First-principles data

Compound	Space group	Case	Theory	Remark	Result
Pb2CdS3	Imm2	Se-on-S substitution (Se_S) (4-fold site), substituted fraction x = 1/15	HISS	-	calculated widest DOS gap near the Fermi level EF 1.377 eV; calculated gap between the highest occupied and lowest unoccupied levels 1.377 eV
La2ZnCrO6	R-3	-	hybrid DFT (HSE06)	-	maximum spin magnetic moment on a single atom 1.969 Bohr magnetons
Si8C7Ge	Pmm2	neutral C vacancy (site 5 of 5), 64-atom cell, from the pure elements	r2SCAN+SOC	-	E_f 4.32 eV
PbSbO2I	-	thin film exposing the (110) face, thickness ≈ 11 Å, indices referred to the ordered cell, Br substituted for the outermost I	DFT (r2SCAN)	-	electron affinity 3.30 eV
ZrAu4	I4/mmm	-	DFT (r2SCAN)	doubtful: a reported test of magnetic order or of stability may not show what is said of it	mass density 15.83 g cm⁻³; average nearest-neighbour interatomic distance 2.876 Å; average distance from Zr to its 12 nearest neighbors 3.018 Å
BaAlInPo4	I222	-	DFT-LDA	doubtful: the gap is so narrow that the bands may be inverted	CBM effective mass 0.18 m_0
TaRuGe	P-6m2	(11-20) surface plane, 6.4 Å slab	r2SCAN+rVV10	-	DOS within ~0.2 eV of EF 0.837 states/eV per atom
CuTa2O6	Imm2	Nb substituting for Ta, 1 in 8	MACE-MPA-0 (machine-learned potential)	-	substitution energy 1.08 eV
TaNb6Mo2	C2/m	-	hybrid DFT (HSE06)	-	DOS within ~0.2 eV of EF 0.913 states/eV per atom
Ti4Hf2Ir4Co2AlGa3	Fmm2	-	OFR2	doubtful: it includes the strain energy of another functional's geometry	ΔHf -0.63 eV atom⁻¹
NaCl-type NpSe	-	(110) surface plane, 10.1 Å slab	DFT (r2SCAN)	doubtful: the cell isn't fully relaxed	DOS within ~0.2 eV of EF 0.540 states/eV per atom; near-EF spin polarization 55.61 %; maximum spin magnetic moment on a single atom 3.972 Bohr magnetons
MgMoN2	P6_3/mmc	Ru-on-Mg substitution (Ru_Mg), substituted fraction x = 1/8	r2SCAN+rVV10	-	calculated widest DOS gap near the Fermi level EF 0.596 eV; calculated gap between the highest occupied and lowest unoccupied levels 0.596 eV
V3AgS6	R-3	(11-20) surface, 5.5 Å film	hybrid DFT (HSE06)	doubtful	calculated band gap 0.42 eV
CsCl2	I4/mmm	(100) surface, 9.4 Å film	hybrid DFT (HSE06)	-	calculated band gap 3.50 eV
ordered CuGa0.5Al1.5	P-4m2	Au-on-Cu substitution (Au_Cu), substituted fraction x = 1/8	DFT (PBEsol)	-	DOS within ~0.4 eV of EF 0.285 states/eV per atom
SrLaCuS3	Cmcm	-	DFT (PBEsol)	-	volume per atom 22.8 Å3/atom
InNiSb	F-43m	neutral antisite Sb on the Ni sublattice (Sb_Ni), relative to the pure elements, supercell of 24 atoms	DFT (r2SCAN)	doubtful	E_f 3.36 eV
Ni6AgBi	P4/mmm	-	DFT-LDA	doubtful	net spin moment 0.12 μB/atom
Mg3Cu8In	Cm	Mn-on-Cu substitution (Mn_Cu) (site 1 of 4), substituted fraction x = 1/24	DFT (PBEsol)	-	substitution energy 0.71 eV
ScOI	-	N substituting for O (site 2 of 2) in a sheet, 1 in 8	DFT-LDA	doubtful	workfunction 6.25 eV
YCu4Ga	Cmmm	-	BLYP	-	DOS within ~0.4 eV of EF 0.470 states/eV per atom
Co3Pt4Ni2	C2/m	-	EAM (force field)	-	Hill-averaged shear modulus GH 58.07 GPa; Hill Young's modulus EH 159.9 GPa; Poisson's ratio νH in the Hill approximation 0.377; longitudinal sound speed in the polycrystalline material 4.314 km/s; transverse sound velocity vt of the polycrystalline aggregate 1.916 km/s; Debye temperature ΘD from the average sound velocity 277.1 K
double perovskite LiLa2RuO6	-	neutral antisite La on the Ru sublattice (La_Ru), 40-atom simulation cell	PBEsol+DMFT	not the ground state	maximum long-time d-shell magnetic moment in the paramagnetic phase 2.056 Bohr magnetons; largest instantaneous d-electron local moment 2.456 Bohr magnetons
Ti2TaMoPt4Al8	Fmm2	-	PBEsol+DMFT	-	calculated band gap 0.00 eV
Cu6SnO8	Fm-3m	neutral O interstitial, 30-atom cell, from the pure elements	MS-B86bl	doubtful: it includes the strain energy of another functional's geometry	E_f 0.84 eV
MgCu9Sn2	C2/m	neutral Cu vacancy (site 3 of 3), 36-atom cell, from the pure elements	hybrid DFT (HSE06)	doubtful: it includes the strain energy of another functional's geometry	E_f 0.79 eV
Fe4Co	P-3m1	-	DFT (PBEsol)	-	volume per atom 9.8 Å3/atom
Cd3HgS2Se2	R3m	-	DFT (PBEsol)	-	bulk modulus 56 GPa
NiPt2AgCu4	Pmm2	-	DFT-LDA	doubtful: it includes the strain energy of another functional's geometry	mixing enthalpy with respect to Pmm2 Ni3AgCu4 and Pmm2 Pt3AgCu4 -9.512 meV per atom
LaIrAl2	Cmcm	(110) surface plane, 7.8 Å slab	DFT (r2SCAN)	-	DOS within ~0.2 eV of EF 0.686 states/eV per atom
RhNiCu2Al4	C2	Fe-on-Ni substitution (Fe_Ni), substituted fraction x = 1/4	DFT (PBEsol)	-	DOS within ~0.4 eV of EF 0.347 states/eV per atom; near-EF spin polarization -0.14 %; net spin magnetisation per cell 0.502 Bohr magnetons; maximum spin magnetic moment on a single atom 0.564 Bohr magnetons
LuAlSi	Cmcm	(110) surface plane, 14.7 Å slab	N12	-	workfunction 3.95 eV